Q: What does PBEsol+D3(BJ) give for rhombohedral Sr2TeI2 (R-3m)?
A: The formation energy is -1.96 eV/atom.

Q: What does DFT-PBEsol give for Ni3Sn-type Ti3In?
A: The formation energy is -0.18 eV/atom.

Q: What does DFT (LDA) give for trigonal TaMoN2 (P-3m1) (remark: doubtful: it includes the strain energy of another functional's geometry)?
A: The formation energy is -1.09 eV/atom.

Task: estimate the hybrid DFT (HSE06) result for cubic AlSn2TaO6 (Fm-3m) (remark: doubtful: it includes the strain energy of another functional's geometry).
Answer: formation energy -2.15 eV/atom

Task: estimate the WC result for Sr3Ca3Zn2 (Pmma) (remark: doubtful: it includes the strain energy of another functional's geometry).
Answer: formation energy -0.02 eV/atom

Q: What does DFT (r2SCAN) give for rhombohedral LaSn2NbO6 (R-3)?
A: The formation energy is -2.44 eV/atom.

Task: estimate the DFT-PBEsol result for Ga2AlAs3 (C222).
Answer: formation energy -0.35 eV/atom

Q: What does PET-OMat-S (machine-learned potential) give for hexagonal Sc2InTe (P63/mmc)?
A: The formation energy is -0.68 eV/atom.

Task: estimate the TM result for orthorhombic Cs3NbSe2Te2 (Fmm2) (remark: doubtful: it includes the strain energy of another functional's geometry).
Answer: formation energy -1.00 eV/atom

Q: What does RPA@PBEsol give for cubic Mn2CuCd (F-43m) (remark: doubtful: it includes the strain energy of another functional's geometry)?
A: The formation energy is 0.08 eV/atom.

Task: estimate the DFT (r2SCAN) result for SrCuF4 (Cmcm).
Answer: formation energy -2.95 eV/atom

Task: estimate the DFT-PBEsol result for tetragonal MnW3Co8 (P-4m2).
Answer: formation energy 0.01 eV/atom

Q: What does DFT-PBEsol give for tetragonal Sc5RhPd4 (P4/mmm)?
A: The formation energy is -0.92 eV/atom.

Task: estimate the PET-OMat-S (machine-learned potential) result for tetragonal WMo2Ni2 (I4mm).
Answer: formation energy 0.02 eV/atom

Q: What does hybrid DFT (HSE06) give for Sc3Co2Zn (P4/mmm) (spins ferromagnetic)?
A: The formation energy is -0.49 eV/atom.

Q: What does DFT (r2SCAN) give for orthorhombic Ni3Sb2 (Ibam)?
A: The formation energy is -0.12 eV/atom.

Task: estimate the SevenNet-l3i5 (machine-learned potential) result for YSe (P63mc) (remark: doubtful: it relaxed to a cell whose proportions differ from the given one's by over 8%).
Answer: formation energy -1.31 eV/atom

Q: What does hybrid DFT (HSE06) give for tetragonal Li4MnPd5 (P4/mmm) (remark: not the ground state)?
A: The formation energy is -0.58 eV/atom.

Q: What does r²SCAN+rVV10 give for Pt2MoS6 (C2/m) (remark: doubtful: it includes the strain energy of another functional's geometry)?
A: The formation energy is -0.49 eV/atom.

Q: What does DFT (r2SCAN) give for rhombohedral CrInF6 (R-3) (remark: doubtful: it includes the strain energy of another functional's geometry)?
A: The formation energy is -2.94 eV/atom.

Q: What does LAK give for triclinic ZnIn3AsSe4 (P1) (P1 order with 44% unlike pairs) (remark: doubtful: it includes the strain energy of another functional's geometry)?
A: The formation energy is -0.71 eV/atom.

Q: What does DFT-PBEsol give for Ni3Co4Ga (P4/mmm)?
A: The formation energy is -0.07 eV/atom.

Task: estimate the rMS-RPBEl result for BaOsF6 (R-3m) (remark: doubtful: it includes the strain energy of another functional's geometry).
Answer: formation energy -2.29 eV/atom

Measurements on HgTe (F-43m) find a formation enthalpy of -7.6 kcal/mol (298 K).
Q: What does hybrid DFT (HSE06) give for HgTe (P63/mmc) (remark: doubtful: it includes the strain energy of another functional's geometry)?
A: The formation energy is -0.11 eV/atom.